{"formula": "HfMg2N4V", "sg": "I-4m2, No. 119", "xc": "DFT-r2SCAN", "net magnetization [μB per atom]": 0.00}